compound	symmetry	case	method	remark	result
rhombohedral FePdSi₄	R3̄m	neutral Pd-on-Fe antisite, 24-atom simulation cell	DFT (PBEsol)	-	density of states within about 0.4 eV of the Fermi level 0.321 states/eV per atom
monoclinic NbWO₄	Cm	isolated sheet, number of layers: 2	DFT (PBE)	-	density of states within about 0.2 eV of the Fermi level 0.329 states/eV per atom
Hf3C2N	I4/mmm	(001) surface, 13.7 Å film	DFT (PBE)	-	work function 3.13 eV
tetragonal SrAlGa₃	I4̄m2	-	rev-vdW-DF2	-	density of states within about 0.4 eV of the Fermi level 0.273 states/eV per atom
ZrNbC2	R-3m	(11-20) surface, 8.0 Å film	SevenNet-0 (machine-learned potential)	-	surface energy 2.87 J/m2
monoclinic Bi₃SbTe₆	Pm	-	r2SCAN+D3(BJ)	-	calculated smallest direct gap 0.592 eV
monoclinic Cd₃S₂Se	Cm	-	DFT (PBE)	-	volume 27.2 Å³/atom
trigonal Hf₂ZrS₅Se	P3m1	Sb replacing Se, 1/4 substitution	PBE+D3(BJ)	doubtful: the moment doesn't fit the electron count, so bands are partly filled on this k-mesh	net spin moment of the cell 0.668 μB; largest spin moment on one atom 0.129 μB